First-principles data

At the r2SCAN+rVV10 level, the reaction MeOH → OMe* + H* (dissociative adsorption) on clean α-quartz SiO2(0001) terminated with Si–O–Si bridges (1.44 nm² cell) (remark: not checked against measurements) shows an adsorption energy E_ads of the reactant (negative = exothermic) of -0.26 eV and a reaction energy (from the separated reactants to the product, at the best site found) of 1.77 eV.
According to r2SCAN+rVV10, Ag_4 on clean Si(100)-p(2×2) with buckled dimers (lowest form found, unreacted with the surface) (remark: this method missed its lab check) has an E/atom above the bulk metal of 0.27 eV, a cluster binding energy per atom with respect to atoms in vacuum (> 0 if bound) of 2.90 eV and a fragmentation energy, N → 2 + 2 atoms, both fragments adsorbed of 0.09 eV.
According to RPBE on r2SCAN geometries, a Li-on-Ta substitution in tetragonal TaTiN2 (I4_1/amd) (an ordered alloy) (remark: not checked against measurements) has a solution energy of Li relative to bulk Li and bulk Ta of -1.29 eV.
According to rev-vdW-DF2, β-Ta2H (C222) (remark: not checked against measurements) has a harmonic-phonon reaction free energy for formation from solid Ta and H2 gas (200 °C, 1 bar) of -0.010 eV/atom, a harmonic-phonon reaction free energy for formation from solid Ta and H2 gas (300 °C, 1 bar) of 0.017 eV/atom and a harmonic-phonon reaction free energy for formation from solid Ta and H2 gas (400 °C, 1 bar) of 0.044 eV/atom.
According to harmonic transition-state theory on RPBE//rev-vdW-DF2, the elementary step SiH3F* → SiH2F* + H* on the Si-terminated (011) surface of PtSi (axes b < a < c) has a log10(k_rev/s⁻¹) at 300 °C, per site at unit coverages of -2.3 and a log10 of the reaction probability per gas-surface collision at 300 °C of -8.2.
According to ωB97X-D3(BJ), the vapor-phase conversion of NiCl2 into NiH2Cl2 via H2 oxidative addition (remark: a species has a lower, rearranged form; a species is a high-lying quintet, not what would really form) has a partial charge on the product's nickel atom (Hirshfeld scheme) of 0.24 e.
At the HSE06 level, Ta in an interstitial position in m-hafnium oxide (charge 0, spin 1/2, about C1 symmetry, nucleus: Hf with 7 O at 2.02 to 2.23 Å, 3.35 Å from the atom with the most spin) shows an atomic spin population (Voronoi partitioning) of 0.001 electrons.
According to PBE0-D3(BJ), the gas-phase reaction SiF4 + NH3 → SiF3(NH2) + HF has an imaginary frequency of the transition state (absolute value) of 741 cm-1, a r‡(N···H), breaking of 1.279 Å, a r‡(Si···F), breaking of 2.072 Å, a transition-state F-H bond length (bond being formed) of 1.140 Å and a transition-state Si-N bond length (bond being formed) of 1.799 Å.